Simulation summary

amorphous InGaZnO4 of low density (5.24 g/cm³), O atom (bonded to 1 In, 1 Ga and 1 Zn; 2.86 Å from the defect) at an O vacancy holding one H (charge -1; as H on metal; the missing O was bonded to 2 Ga and 1 Zn; nearest metals Ga at 1.7 Å, Ga at 1.8 Å, Zn at 3.1 Å, Zn at 3.3 Å and In at 3.4 Å) / LAK on r²SCAN geometries (remark: such values missed their lab check; a learned potential made the glass; metals trap two of the electrons, and in HSE06 such forms are almost never as stable as charge +1) / quadrupole coupling C_Q of ¹⁷O: 4.54 MHz
amorphous In-Ga-Zn oxide (In:Ga:Zn = 2:2:1), O atom (bonded to 3 In and 1 Zn at 2.13 to 2.25 Å), defect-free, quenched sample 5 / r²SCAN with semicore states (remark: such values missed their lab check; a learned potential made the glass) / quadrupole coupling C_Q of ¹⁷O: 2.80 MHz
amorphous indium-gallium oxide (3:1 In:Ga), O atom (bonded to 2 In and 2 Ga; 2.63 Å from the defect) at interstitial H (charge -1; as H on metal; nearest metals In at 1.8 Å, In at 1.9 Å, Ga at 2.8 Å, Ga at 3.2 Å and In at 3.5 Å) / HSE06 on r²SCAN geometries (remark: such values missed their lab check; a learned potential made the glass; usually not the lowest form at this charge) / quadrupole coupling C_Q of ¹⁷O: 3.07 MHz
amorphous In-Ga-Zn oxide (In:Ga:Zn = 1:1:2), O atom (bonded to 1 Ga and 2 Zn at 1.83 to 1.95 Å), defect-free, quenched sample 4 / r2SCAN (remark: such values missed their lab check; a learned potential made the glass) / quadrupole coupling C_Q of ¹⁷O: 4.98 MHz / field-gradient asymmetry η: 0.32
In2O3 (amorphous), O atom (bonded to 4 In; 3.71 Å from the defect) at interstitial H (charge +1; as a hydroxyl; nearest metals In at 2.7 Å, In at 2.8 Å, In at 3.1 Å, In at 3.2 Å and In at 3.2 Å) / r2SCAN (remark: such values missed their lab check; a learned potential made the glass; includes a lasting rearrangement of the glass) / quadrupole coupling C_Q of ¹⁷O: -2.27 MHz / field-gradient asymmetry η: 0.32
amorphous In-Ga-Zn-O (In:Ga:Zn = 2:1:1), O atom (bonded to 1 In, 1 Ga and 2 Zn; 3.45 Å from the defect) at an O vacancy holding one H (charge +1; as H on metal; the missing O was bonded to 3 In and 1 Zn; nearest metals In at 1.9 Å, In at 2.5 Å, Zn at 2.6 Å, In at 2.7 Å and In at 3.3 Å) / HSE06 on r²SCAN geometries (remark: such values missed their lab check; a learned potential made the glass; includes a lasting rearrangement of the glass) / quadrupole coupling C_Q of ¹⁷O: 3.84 MHz
Ga2O3 (amorphous), O atom (bonded to 3 Ga; 3.72 Å from the defect) at an O vacancy (charge 0; the missing O was bonded to 3 Ga; nearest metals Ga at 1.2 Å, Ga at 1.9 Å, Ga at 2.5 Å, Ga at 3.3 Å and Ga at 3.4 Å) / LAK on r²SCAN geometries (remark: such values missed their lab check; a learned potential made the glass; includes a lasting rearrangement of the glass) / quadrupole coupling C_Q of ¹⁷O: 3.05 MHz
amorphous In-Ga-Zn-O (In:Ga:Zn = 1:3:2), O atom (bonded to 1 In and 2 Ga; 3.45 Å from the defect) at an O vacancy (charge +2; the missing O was bonded to 2 In, 1 Ga and 1 Zn; nearest metals Ga at 2.1 Å, In at 2.3 Å, Zn at 2.5 Å, In at 2.7 Å and Ga at 3.6 Å) / r2SCAN (remark: such values missed their lab check; a learned potential made the glass; includes a lasting rearrangement of the glass) / quadrupole coupling C_Q of ¹⁷O: 5.13 MHz / field-gradient asymmetry η: 0.53